DFT results

Within DFT-HSE06, neutral interstitial sulfur in rhombohedral Cd6S5Se (R3) (calculated in a cell of 24 atoms) is found to have a maximum host-atom displacement Δr_max of 0.987 Å.
Within DFT-r2SCAN, neutral nitrogen at an interstitial site in monoclinic In2Ba6O (P2_1/c) (calculated in a cell of 36 atoms) is found to have a maximum host-atom displacement Δr_max of 0.464 Å.
Within DFT-PBEsol, neutral interstitial germanium in rhombohedral Fe3Ti2Ge2 (R3m) (calculated in a cell of 28 atoms) is found to have a maximum host-atom displacement Δr_max of 2.055 Å.
Within DFT-r2SCAN, a neutral H interstitial in Cs3SO4F (P-43m) (36-atom cell) is found to have a maximum host-atom displacement Δr_max of 0.135 Å.
Neutral hydrogen at an interstitial site in trigonal Nb10Ge7 (P-31m) (calculated in a cell of 34 atoms) was studied in DFT-r2SCAN, where its maximum host-atom displacement Δr_max equals 0.053 Å.
A neutral Mn interstitial in Cs2SrMnBr6 (P-3m1) (30-atom cell) was studied in DFT-r2SCAN, where its maximum host-atom displacement Δr_max equals 1.186 Å.
A neutral oxygen vacancy defect (site 2 of 4) in monoclinic GaIn3Cu4O8 (P2/m) (calculated in a cell of 32 atoms) was studied in DFT-r2SCAN, where its maximum host-atom displacement Δr_max equals 0.390 Å.
A neutral Mg interstitial in Mg2Zr4CN (P-3m1) (32-atom cell) was studied in DFT-r2SCAN, where its maximum host-atom displacement Δr_max equals 0.928 Å.
A neutral In vacancy (site 1 of 5) in MgIn12Sn3 (P4/mmm) (32-atom cell) was studied in DFT-r2SCAN, where its maximum host-atom displacement Δr_max equals 0.289 Å.
Neutral hydrogen at an interstitial site in monoclinic Nb5Ta3As3P5 (Cm) (calculated in a cell of 32 atoms) was studied in DFT-r2SCAN, where its maximum host-atom displacement Δr_max equals 0.042 Å.
Neutral interstitial cadmium in monoclinic Cd4S3Se (Pm) (calculated in a cell of 32 atoms) was studied in DFT-r2SCAN, where its maximum host-atom displacement Δr_max equals 0.211 Å.
A neutral Ga interstitial in In9GaSn2 (P4/mmm) (24-atom cell) was studied in DFT-PBEsol (remark: doubtful: a label or description may not fit the structure that was computed), where its maximum host-atom displacement Δr_max equals 3.559 Å.
Neutral carbon at an interstitial site in tetragonal AlZn (P4/nmm) (calculated in a cell of 32 atoms) was studied in DFT-r2SCAN, where its maximum host-atom displacement Δr_max equals 0.235 Å.
Neutral boron at an interstitial site in monoclinic In2Ag2AuPd2 (C2/m) (calculated in a cell of 28 atoms) was studied in DFT-r2SCAN, where its maximum host-atom displacement Δr_max equals 0.388 Å.
A neutral W interstitial in WP2 (C2/m) (36-atom cell) was studied in DFT-r2SCAN, where its maximum host-atom displacement Δr_max equals 0.367 Å.
A neutral Zr interstitial in ZrNiSi (Imm2) (24-atom cell) was studied in DFT-r2SCAN, where its maximum host-atom displacement Δr_max equals 1.660 Å.
Neutral interstitial selenium in orthorhombic Cu3AsSe4 (Pmn2_1) (calculated in a cell of 32 atoms) was studied in DFT-r2SCAN, where its maximum host-atom displacement Δr_max equals 1.272 Å.
Within DFT-r2SCAN, a neutral Sb interstitial in In4PAs2Sb (P-4m2) (32-atom cell) is found to have a maximum host-atom displacement Δr_max of 2.368 Å.
Within DFT-HSE06, a neutral Se interstitial in Fr2PdSe2 (Immm) (40-atom cell) is found to have a maximum host-atom displacement Δr_max of 0.868 Å.
A neutral silicon vacancy defect in tetragonal Sr5Si2Bi (I4/mcm) (calculated in a cell of 32 atoms) was studied in DFT-r2SCAN, where its maximum host-atom displacement Δr_max equals 0.222 Å.
Neutral hydrogen at an interstitial site in monoclinic RuNb2Si2 (C2/m) (calculated in a cell of 30 atoms) was studied in DFT-r2SCAN, where its maximum host-atom displacement Δr_max equals 0.053 Å.
Within DFT-r2SCAN, a neutral hafnium vacancy defect (site 5 of 6) in monoclinic NbHf6C4N3 (Cm) (calculated in a cell of 42 atoms) (remark: doubtful: the cells may differ in a second way, such as a distortion that only some of them made, so their differences needn't come from the stated change) is found to have a maximum host-atom displacement Δr_max of 0.227 Å.
Neutral lithium at an interstitial site in orthorhombic Cd8SeTe7 (Fmm2) (calculated in a cell of 32 atoms) was studied in DFT-r2SCAN, where its maximum host-atom displacement Δr_max equals 0.118 Å.
Within DFT-r2SCAN, neutral boron at an interstitial site in tetragonal Ga2Pt4Sr (P4_2/mnm) (calculated in a cell of 28 atoms) is found to have a maximum host-atom displacement Δr_max of 0.414 Å.